{"compound": "4H-SiC", "space_group": "P63mc", "system": "As on Si's site next to interstitial H, on the hexagonal site of Si, net spin 0 μB at charge +2 and 1 μB at charge +1, in a metastable form at charge +1", "method": "HISS + one-dimensional multiphonon theory with HSE06 coupling", "remark": "one charge is never the lowest (negative U); the pair isn't bound at some charges; one vibration describes it poorly; from an extrapolated curve; near or past the s-wave limit, so it only shows fast capture; such values missed their lab check badly, and real capture can be far faster", "direct NMP electron capture cross section, 300 K, charge state +2 [cm²]": 9.8e-14}
{"compound": "o-HfO2", "space_group": "Pca21", "system": "substitutional strontium on the hafnium site, net spin 1 μB at charge -1 and 0 μB at charge -2", "method": "DD-r²SCAN + one-dimensional multiphonon theory with HSE06 coupling", "remark": "one charge is never the lowest (negative U); from an extrapolated curve; near or past the s-wave limit, so it only shows fast capture; such values missed their lab check badly, and real capture can be far faster", "direct non-radiative multiphonon capture cross-section for holes at 300 K, defect initially in charge state -2 [cm²]": 1.5e-13}